| formula | symmetry | method | remark | mixing enthalpy with respect to I4mm Cs₂ThBr₅I and I4mm Cs₂ThCl₅I [meV/atom] |
|---|---|---|---|---|
| ThCs₂BrCl₄I | I4mm, no. 107 | HSE06 | doubtful: it includes the strain energy of another functional's geometry | -1.095 |
| ThCs₂Br₂Cl₃I | Fmm2, no. 42 | MACE-MPA-0 (machine-learned potential) | doubtful: the cell and its end members may not have kept one structure | -0.225 |